DFT results

[PBEsol] Cu4OS (P-43m) (remark: doubtful): mean clamped-ion dielectric constant = 9.306, directionally averaged long-wavelength refractive index = 3.051
[PBE] monoclinic ordered Hf0.75Zr0.25S1.25Se0.75 (Pm, #6), I substituting for S (I_S) (site 3 of 5), 1 in every 10 substituted (remark: doubtful): net spin magnetization integrated over the cell = 0.000 μ_B, maximum local spin moment = 0.000 μ_B